DFT results

r2SCAN gives IrPtSi2 in Pmc21, no. 26 a shear modulus of 106 GPa, a Young's modulus of 272 GPa, a Poisson ratio of 0.29, a density of 12.6 g/cm³, a hydrostatic bulk modulus of 212 GPa and a universal anisotropy index of 0.24.

r2SCAN predicts that SmTiGe in I4/mmm, no. 139 has an electrons per atom (filled shells, Ge 4p) of 3.2 and a band centre from the Fermi level (filled shells, Ge 4p) of -2.23 eV.

r2SCAN gives Ca2Pt4Ga3As in P-4m2, no. 115 a bulk modulus of 119 GPa.

r2SCAN predicts that Cr3Sn2Se6 in C2/m, no. 12 has a nearest neighbours (Cr–Se) of 2.57 Å and a nearest neighbours (Sn–Se) of 2.91 Å.